Calculated properties

According to HSE06 on r2SCAN geometries, an O atom (bonded to 2 In and 1 Ga; 3.42 Å from the defect) at an O vacancy (charge 0; the missing O was bonded to 1 In and 2 Ga; nearest metals Ga at 1.7 Å, In at 1.9 Å, Ga at 2.4 Å, In at 3.3 Å and Ga at 3.4 Å) in a-InGaZnO4 (cooling rate 3 K/ps) (remark: such values missed their lab check; a learned potential made the glass) has a quadrupole coupling C_Q of ¹⁷O of 4.68 MHz.